First-principles data

We ran PBEsol on a 2D slab of Fe4SSe3 (remark: doubtful: the cell and its end members may not have kept one structure) and found that its mixing energy relative to isostructural FeS and FeSe sheets is -3.952 meV per atom.
We ran PW91 on the (100) facet of O4SnV (space group Cmmm, #65) (9.7 Å thick) (remark: doubtful: it includes the strain energy of another functional's geometry) and found that its E_surf is 1.09 J m-2.
When TiIrSi2 (space group Pmc21) is calculated with PBE (remark: doubtful: the k-mesh, or the interpolation on it, may be too coarse), the density of electronic states g(E) within roughly 0.2 eV on either side of the Fermi level is 0.626 states/eV per atom.
We ran PBEsol on a film with its surfaces parallel to the (111) planes of Cl6Rb2Sb (≈12-Å-thick layer) and found that its unit-cell parameter a is 7.151 angstrom, its average distance from each atom to its closest neighbor is 2.723 angstrom and its height difference Δz between the highest and lowest atoms is 8.689 angstrom.
We ran HSE06 on Fe substituting for Pt in half-Heusler ScPtSb (space group F-43m) (1 in 8) and found that its calculated E_LUMO − E_HOMO is 0.228 eV and its largest local spin magnetic moment μ_spin is 2.374 μ_B.
When the (11-20) surface of CuPt-ordered Ga2PAs (space group R3m) (3.9 Å film) is calculated with LDA, the conduction band minimum below the vacuum level is 3.96 eV.
When Hg4Mg5ZnS4Te6 (space group Pm) is calculated with PBEsol, the crystal density is 5.350 g cm⁻³, the average distance from each atom to its closest neighbor is 2.622 angstrom, the unit-cell parameter a is 7.530 angstrom, the lattice constant b is 4.344 angstrom, the c lattice constant is 18.05 angstrom and the β angle of the conventional unit cell is 98.03 °.
We ran r²SCAN on an Os_P^{0} center in marcasite-type OsP2 (24-atom supercell) and found that its mean outward relaxation of the nearest neighbours around the defect is 0.073 angstrom and its largest host-atom relaxation distance is 0.139 angstrom.